First-principles data

Calculations on BaSrPtAl (space group R3m) with r2SCAN+rVV10 yield a formation energy of -0.65 eV/atom.

Calculations on ScAs3S6 (space group P21/m) with r2SCAN+rVV10 yield a formation energy of -0.62 eV/atom.

Calculations on a random solid solution of Cu2Hg0.75Co0.25GeS4 (space group I-42m) with r²SCAN yield a formation energy of -0.40 eV/atom.

With r²SCAN, we obtain for Na2SrCd2 (space group I4/mmm) a formation energy of -0.14 eV/atom.

Calculations on a random solid solution of Ni0.625Mg0.375MoO4 (space group P2/c) with r2SCAN+U yield a formation energy of -1.99 eV/atom.

With r2SCAN+rVV10, we obtain for a random solid solution of CdSn0.233Si0.767P2 (space group I-42d) a formation energy of -0.24 eV/atom.

With r2SCAN+rVV10, we obtain for a random solid solution of PdSSe (space group Pbca) a formation energy of -0.32 eV/atom.

Calculations on SrFe3O(PO4)3 (space group P21/m) with r2SCAN+U yield a formation energy of -2.40 eV/atom.

Calculations on a random solid solution of CdZnSe (Cd fraction 0.636) (space group P63mc) with r2SCAN+rVV10 yield a formation energy of -0.75 eV/atom.

With r²SCAN, we obtain for SrSiO3 (space group Pm-3m) a formation energy of -2.99 eV/atom. In the lab, SrSiO3 (C2/c) shows a formation enthalpy of -1633.9 kJ/mol, or -3.3868 eV/atom (298 K).

Calculations on MgV4O10·4H2O (space group P-1) with r2SCAN+U yield a formation energy of -1.89 eV/atom.

With r2SCAN+U, we obtain for a random solid solution of Ni0.75Mg0.25Ta2O6 (space group P42/mnm) a formation energy of -2.90 eV/atom.